First-principles data

HISS gives F on O's site in α-quartz SiO2 (P3221) (net spin 0 μB at charge +1 and 1 μB at charge 0) (remark: one charge is never the lowest (negative U); one vibration describes it poorly; from an extrapolated curve; such values missed their lab check) a Huang–Rhys factor S for relaxation in charge state 0 from the geometry of charge state +1 of 92.
ωB97M-V/SMD//B3LYP-D4 with no outer waters predicts that the [Ti(OH)(H₂O)₅]²⁺ complex in water (octahedral structure, 2S + 1 = 2) has a bond order between titanium and coordinated OH⁻ from Wiberg analysis of 1.04, a lowest Ti–OH2 Wiberg bond index of 0.27 and a largest Ti–O(water) Wiberg bond index of 0.36.
r²SCAN+rVV10 predicts that one N2 molecule in hydrogenated amorphous silicon carbonitride (SiCN:H) with 21% H (modelled as Si46N32C26H28) (at one cell's bottleneck, in a ring of 8 Si, 4 C and 4 N atoms, centred 1.53 Å from the nearest atom of the undisturbed glass, closest contact N to H 1.92 Å) (remark: not checked against measurements; the glass is a bond-switching model; for the intact gas, which may also react with the glass) has an overall permeation barrier along the optimal minimum-energy path (MEP) through the glass, referenced to the isolated gas species of 1.64 eV, an Ea for diffusion (highest transition state on the easiest route through the glass vs. the most stable site) of 1.93 eV and a ZPE correction to the permeation barrier of 0.06 eV.
rev-vdW-DF2 predicts that the bond scission of adsorbed AlF₃ that gives AlF₂* and F* on tungsten (110) (remark: this method puts whole depositions too far uphill) has a ΔE of reaction with adsorbates at infinite separation of 0.48 eV.
rev-vdW-DF2 predicts that Ir(CH2CCH2) adsorbed on Ir(211) has an adsorbate net charge from Bader charge analysis of -0.12 e, an adsorption-induced work function change at a coverage of one adsorbate per 1.09 nm² of -0.57 eV and a harmonic ν_max of the adsorbate of 3056 cm^-1.
PBEsol gives interfacial Ag in the Mo(110)/Ti-TiN(111) coincidence interface (Ti-terminated TiN) (area per solute 0.98 nm², supercell with 14:13 surface cells, rotation angle 0.8°, in-plane strains in TiN of 0.2% and -2.7%) (remark: not checked against measurements; an idealized interface, with no sites tried inside the TiN) an energy change on moving the solute from a substitutional site in bulk Mo to the most stable segregation site of -0.68 eV.
HSE06 ΔSCF on r²SCAN+rVV10 geometries predicts that a surface C atom (bonded to 4 C; 1.6 Å below the surface's top heavy atom; one of 8 alike) of diamond(100)-(2×1), with one H on each dimer atom has a C 1s CEBE (vs. vacuum, calibrated to one measured line) of 288.65 eV.
B2GP-PLYP-D3(BJ)//ωB97X-D3(BJ) predicts that gaseous BBr (name: boron monobromide) (remark: not checked against measurements) has an adiabatic electron affinity (AEA) of 0.21 eV and a vertical electron detachment energy of the anion of 0.49 eV.
ωB97M-V//ωB97X-D3(BJ) gives the reaction BiCl₂⁺(g) → BiCl(g) + Cl⁺(g) (remark: not checked against measurements) an energy change on dissociation at 0 K of 7.36 eV.
HSE06 (partly with r²SCAN force constants) + T-matrix and Boltzmann transport gives Se on As's site in zinc-blende GaAs (F-43m) (charge +1, no free-carrier scattering, 1e20 defects/cm³) (remark: the same calculation in r2SCAN missed its lab check on dopants that give free carriers) a phonon thermal conductivity at 300 K with the defect's mass mismatch but unchanged force constants of 46.1 W m-1 K-1.
HSE06-D3(BJ)//r²SCAN+rVV10 gives the reaction Cl* + H* → HCl(g) (recombinative desorption) at the two atoms of one dimer (Si-Cl and Ge-H) on otherwise clean Si₀.₇₅Ge₀.₂₅(001)-(2×1) coherently strained to Si (−1.0% strain) (surface cell area 2.36 nm²) (remark: not checked against measurements; one random arrangement of the alloy) an E_rxn to fully separated products of 2.38 eV, an energy change of reaction up to the adsorbed products of 2.03 eV and an energy needed to release the adsorbed product into the gas phase of 0.35 eV.
r²SCAN + transition-state theory with a kT/h prefactor gives O vacancy near the amorphous SiO₂/amorphous InGaZnO₄ interface (0.3 Å into the amorphous SiO2 from interface 1, total charge +1, reaction: H in the O vacancy → the vacancy + H on a nearby anion) (remark: one path at one site in one model; may include a change elsewhere in the stack; not checked against measurements) a log10(kf/s⁻¹) with zero-point energy correction at 125 °C of -9.8, a log10(kf/s⁻¹) with zero-point energy correction at 400 °C of -0.3, a base-10 logarithm of the reverse rate constant (s⁻¹) including zero-point energy at 125 °C of -2.5 and a base-10 logarithm of the reverse rate constant (s⁻¹) including zero-point energy at 400 °C of 4.1.
PBE0-D3(BJ)/SMD//B3LYP-D4 with no outer waters and a literature proton hydration energy predicts that the ionization of [VO(H₂O)₅]²⁺ in water to H⁺ and the conjugate base [VO(OH)(H₂O)₄]⁺ (remark: the same calculation in ωB97M-V/SMD missed its lab check; the method's mean absolute error on like measurements is 4.1 log units) has an acid ionization constant (pK_a) at 25 °C of 0.7.
harmonic transition-state theory on rev-vdW-DF2 predicts that SiHOC(CH₃)(CHC(CH₃)(O))* → SiOC(CH₃)(CHC(CH₃)(O))* + H* on Cu(111) (remark: this method missed its lab check on barriers) has a log10 of the forward rate coefficient in s⁻¹ at 200 °C of 7.7, a log10 of the forward rate coefficient in s⁻¹ at 300 °C of 8.7, a log10 of the forward rate coefficient in s⁻¹ at 400 °C of 9.4 and a lg(k_rev/s⁻¹) at 300 °C, site-normalised, unit coverages of 9.9.
PBEsol on r²SCAN+rVV10 geometries gives AlN (wurtzite, V_Al + O_N pair at the 180° DW, wall plane (213̄0)) (IDB* domain wall, kink-to-kink distance 2½ cells, step carried by the kinks already present, charge -2, two-site defect at (0.333, 0.667, 0) and (-0.333, 0.333, 0) of the nonpolar parent unit cell, planar defect density of 1 per 82 Å² of wall) (remark: not checked against measurements) a total barrier to moving the same area of domain wall with no defect present of 0.940 eV.
HSE06 on r²SCAN+rVV10 geometries gives a freestanding HfO₂ membrane with (011) faces and 7 cation layers, derived from the polar oIII polymorph (Pca2_1) (polar axis [001], no adsorbates) (remark: not checked against measurements; it may have no barrier to the lower form; only metastable) a vacuum level (VL) offset of the +P face with respect to the −P face of -2.20 eV.